* GaTi4C2 [Cmcm, #63]: DFT-PBEsol mean density of states in a window of roughly ±0.4 eV centred on EF 0.530 states/eV per atom
* ZrSiC2 [P3m1, #156], neutral Zr vacancy (site 1 of 4), cell size N_atoms = 48: DFT-PBEsol average outward relaxation of the first-neighbor shell around the defect -0.197 Å, maximum change in position of a host atom 0.307 Å
* Al2Ni(100) surface [C2/m, #12], 6.4 Å thick: DFT (LDA) (remark: doubtful) mean density of states in a window of roughly ±0.2 eV centred on EF 0.478 states/eV per atom
* Ruddlesden-Popper barium orthostannate, Re at the Sn position, 1/5 substitution: DD-PBE0 (remark: doubtful) calculated largest eigenvalue gap in the neighborhood of the Fermi level 3.223 eV